In7Ag (P-6m2) was studied in DFT-r2SCAN (remark: doubtful: the cell and its end members may not have kept one structure), where its ΔE_mix vs. P63/mmc Ag and P63/mmc In equals 41.35 meV/atom.